formula & symmetry & system & theory & result \\
\hline
HfTaMoRu & No. 99 & - & r2SCAN & basal-plane ρλ 7.692 10⁻¹⁶ Ω m²; product of resistivity and electron mean free path along the c direction 11.39 10⁻¹⁶ Ω m² \\
NbHfC & P3m1 & on the lattice of NbWC & r2SCAN & basal-plane ρλ 7.999 10⁻¹⁶ Ω m²; product of resistivity and electron mean free path along the c direction 10.53 10⁻¹⁶ Ω m² \\
Mg$_2$ScAg & No. 99 & on the lattice of Mg2ScCu & r2SCAN & basal-plane ρλ 11.12 10⁻¹⁶ Ω m²; product of resistivity and electron mean free path along the c direction 12.47 10⁻¹⁶ Ω m² \\
PdNiSi$_2$ & No. 123 & on the lattice of PdNiGa2 & PBEsol & basal-plane ρλ 8.665 10⁻¹⁶ Ω m²; product of resistivity and electron mean free path along the c direction 9.809 10⁻¹⁶ Ω m² \\
LaPt$_2$Ag$_3$ & No. 191 & - & PBEsol & basal-plane ρλ 32.92 10⁻¹⁶ Ω m²; product of resistivity and electron mean free path along the c direction 12.27 10⁻¹⁶ Ω m²; VRH Poisson's ratio 0.332; v$_L$ (polycrystal) 4.021 km/s; transverse acoustic velocity v$_T$ in polycrystalline form 2.015 km/s; elastic Debye temperature θ$_D$ 250.9 K \\
AlYSn$_2$ & No. 139 & on the lattice of MgYSn2 & r2SCAN & basal-plane ρλ 12.80 10⁻¹⁶ Ω m²; product of resistivity and electron mean free path along the c direction 18.75 10⁻¹⁶ Ω m² \\
CoPtGe$_2$Si$_2$ & No. 166 & - & PBEsol & basal-plane ρλ 16.22 10⁻¹⁶ Ω m²; product of resistivity and electron mean free path along the c direction 20.52 10⁻¹⁶ Ω m²; VRH Poisson's ratio 0.379; v$_L$ (polycrystal) 4.996 km/s; transverse acoustic velocity v$_T$ in polycrystalline form 2.203 km/s; elastic Debye temperature θ$_D$ 299.2 K \\
La$_2$NiInC & No. 123 & - & PBEsol & basal-plane ρλ 21.45 10⁻¹⁶ Ω m²; product of resistivity and electron mean free path along the c direction 10.01 10⁻¹⁶ Ω m²; VRH Poisson's ratio 0.330; v$_L$ (polycrystal) 4.258 km/s; transverse acoustic velocity v$_T$ in polycrystalline form 2.146 km/s; elastic Debye temperature θ$_D$ 256.9 K \\
Hf$_2$TaCu & No. 123 & - & r2SCAN & basal-plane ρλ 8.495 10⁻¹⁶ Ω m²; product of resistivity and electron mean free path along the c direction 18.56 10⁻¹⁶ Ω m² \\
VCuAl2 & P4/mmm & on the lattice of VPtAl2 & PBEsol & basal-plane ρλ 18.47 10⁻¹⁶ Ω m²; product of resistivity and electron mean free path along the c direction 13.73 10⁻¹⁶ Ω m² \\
BaPdAu$_2$ & No. 166 & - & r2SCAN & basal-plane ρλ 10.54 10⁻¹⁶ Ω m²; product of resistivity and electron mean free path along the c direction 39.73 10⁻¹⁶ Ω m² \\
AgNiSb$_2$ & No. 164 & - & r2SCAN & basal-plane ρλ 11.70 10⁻¹⁶ Ω m²; product of resistivity and electron mean free path along the c direction 21.99 10⁻¹⁶ Ω m² \\
Mg$_2$IrAl$_3$ & No. 166 & - & PBEsol & basal-plane ρλ 17.16 10⁻¹⁶ Ω m²; product of resistivity and electron mean free path along the c direction 15.33 10⁻¹⁶ Ω m²; VRH Poisson's ratio 0.247; v$_L$ (polycrystal) 5.972 km/s; transverse acoustic velocity v$_T$ in polycrystalline form 3.459 km/s; elastic Debye temperature θ$_D$ 448.3 K \\
BaIrNiAg & No. 160 & - & r2SCAN & basal-plane ρλ 21.11 10⁻¹⁶ Ω m²; product of resistivity and electron mean free path along the c direction 80.86 10⁻¹⁶ Ω m² \\
YRuPdSi2 & I-4m2 & - & PBEsol & basal-plane ρλ 18.22 10⁻¹⁶ Ω m²; product of resistivity and electron mean free path along the c direction 11.53 10⁻¹⁶ Ω m²; VRH Poisson's ratio 0.263; v$_L$ (polycrystal) 6.261 km/s; transverse acoustic velocity v$_T$ in polycrystalline form 3.551 km/s; elastic Debye temperature θ$_D$ 464.3 K \\
TaNi$_2$Ga & No. 123 & on the lattice of VNi2Ga & PBEsol & basal-plane ρλ 5.950 10⁻¹⁶ Ω m²; product of resistivity and electron mean free path along the c direction 8.804 10⁻¹⁶ Ω m² \\
RuCuAl$_2$ & No. 160 & - & PBEsol & basal-plane ρλ 10.60 10⁻¹⁶ Ω m²; product of resistivity and electron mean free path along the c direction 8.197 10⁻¹⁶ Ω m²; VRH Poisson's ratio 0.310; v$_L$ (polycrystal) 5.972 km/s; transverse acoustic velocity v$_T$ in polycrystalline form 3.132 km/s; elastic Debye temperature θ$_D$ 436.1 K \\
BaSrPdAl & No. 160 & - & r2SCAN & basal-plane ρλ 16.18 10⁻¹⁶ Ω m²; product of resistivity and electron mean free path along the c direction 33.57 10⁻¹⁶ Ω m² \\
TiCoAl & I4mm & -1.5% uniaxial strain along [001], other dimensions held & PBEsol & basal-plane ρλ 11.92 10⁻¹⁶ Ω m²; product of resistivity and electron mean free path along the c direction 13.02 10⁻¹⁶ Ω m²; ΔE vs. the undeformed cell 1.970 meV per atom; uniaxial tensile stress (negative in compression) -3.058 GPa \\
Au$_2$SiSb & No. 160 & - & r2SCAN & basal-plane ρλ 9.155 10⁻¹⁶ Ω m²; product of resistivity and electron mean free path along the c direction 9.552 10⁻¹⁶ Ω m² \\
HfTi$_2$In & No. 123 & - & PBEsol & basal-plane ρλ 14.52 10⁻¹⁶ Ω m²; product of resistivity and electron mean free path along the c direction 12.37 10⁻¹⁶ Ω m²; VRH Poisson's ratio 0.268; v$_L$ (polycrystal) 4.777 km/s; transverse acoustic velocity v$_T$ in polycrystalline form 2.690 km/s; elastic Debye temperature θ$_D$ 336.6 K \\
BaAu$_2$Ni & No. 166 & - & r2SCAN & basal-plane ρλ 10.46 10⁻¹⁶ Ω m²; product of resistivity and electron mean free path along the c direction 53.43 10⁻¹⁶ Ω m² \\
Rh$_3$Pt & No. 139 & - & PBEsol & basal-plane ρλ 3.394 10⁻¹⁶ Ω m²; product of resistivity and electron mean free path along the c direction 3.841 10⁻¹⁶ Ω m² \\
PdRh$_3$ & No. 187 & - & r2SCAN & basal-plane ρλ 4.663 10⁻¹⁶ Ω m²; product of resistivity and electron mean free path along the c direction 4.557 10⁻¹⁶ Ω m² \\
Ta$_2$VMo$_3$ & No. 123 & - & PBEsol & basal-plane ρλ 6.431 10⁻¹⁶ Ω m²; product of resistivity and electron mean free path along the c direction 7.435 10⁻¹⁶ Ω m²; VRH Poisson's ratio 0.358; v$_L$ (polycrystal) 5.276 km/s; transverse acoustic velocity v$_T$ in polycrystalline form 2.481 km/s; elastic Debye temperature θ$_D$ 332.9 K \\
MgPd2Ag & P4/mmm & on the lattice of MgPd2Zn & r2SCAN & basal-plane ρλ 12.12 10⁻¹⁶ Ω m²; product of resistivity and electron mean free path along the c direction 10.24 10⁻¹⁶ Ω m² \\
VTa$_2$ & No. 164 & - & PBEsol & basal-plane ρλ 5.535 10⁻¹⁶ Ω m²; product of resistivity and electron mean free path along the c direction 4.745 10⁻¹⁶ Ω m² \\
fluorite-type cobalt disilicide & No. 225 & +2% biaxial strain in the (001) plane & r2SCAN & basal-plane ρλ 9.152 10⁻¹⁶ Ω m²; product of resistivity and electron mean free path along the c direction 10.19 10⁻¹⁶ Ω m²; ΔE vs. the undeformed cell 7.091 meV per atom; ⟨σ$_∥$⟩ (tension positive) 4.651 GPa \\
BaZn$_2$GaGe & No. 119 & - & PBEsol & basal-plane ρλ 11.00 10⁻¹⁶ Ω m²; product of resistivity and electron mean free path along the c direction 25.48 10⁻¹⁶ Ω m²; VRH Poisson's ratio 0.281; v$_L$ (polycrystal) 3.834 km/s; transverse acoustic velocity v$_T$ in polycrystalline form 2.115 km/s; elastic Debye temperature θ$_D$ 253.6 K \\
tantalum & No. 229 & -1.5% biaxial strain in the (111) plane, other dimensions held & optB86b-vdW & basal-plane ρλ 4.068 10⁻¹⁶ Ω m²; product of resistivity and electron mean free path along the c direction 4.011 10⁻¹⁶ Ω m²; ΔE vs. the undeformed cell 11.69 meV per atom; ⟨σ$_∥$⟩ (tension positive) -7.131 GPa \\
NaSnS$_2$ & No. 166 & - & PBEsol & basal-plane ρλ 16.09 10⁻¹⁶ Ω m²; product of resistivity and electron mean free path along the c direction 38.27 10⁻¹⁶ Ω m² \\
ordered Zr$_{0.5}$Ti$_{1.5}$Ge & No. 107 & - & PBEsol & basal-plane ρλ 10.28 10⁻¹⁶ Ω m²; product of resistivity and electron mean free path along the c direction 12.90 10⁻¹⁶ Ω m²; VRH Poisson's ratio 0.300 \\